Simulation summary

| Formula | System | Method | Remark | Overall free-energy barrier ΔG‡ (80 °C, largest climb from the reactants or any earlier minimum) [kJ/mol] | log₁₀(k_TST/s⁻¹) per bond (80 °C, [etchant] = 1 M) |
|---|---|---|---|---|---|
| Si–Si oxidation in Si(SiH3)3–SiH3 (Si cluster model) by CH3COOOH(aq) | concerted oxidation with 3 additional explicit waters, etchant concentration 1 mol L⁻¹ | ωB97M-V/SMD//B3LYP-D4 | this method missed its lab check; the change with temperature is unreliable | 118.3 | -4.6 |